Calculated properties

| formula | case | method | remark | core-level Zn 2p binding-energy shift (relative to its element's mean in the defect-free film, mean over 6 sites where that is Zn) [eV] | core-level Zn 2p binding-energy shift (relative to its element's mean in the defect-free film, lowest of 6 sites where that is Zn) [eV] | core-level Zn 2p binding-energy shift (relative to its element's mean in the defect-free film, highest of 6 sites where that is Zn) [eV] |
|---|---|---|---|---|---|---|
| melt-quenched amorphous InGaZnO4 (quench rate 3 K/ps) | metal atom (of those within 4 Å) whose 1s level changes most at interstitial H (charge +1) | HSE06 ΔSCF on r2SCAN geometries | not checked against measurements; a learned potential made the glass; without the cell's charged background, about 0.2 eV higher per unit of positive charge; most sites include a lasting rearrangement of the glass | 0.19 | -0.21 | 0.73 |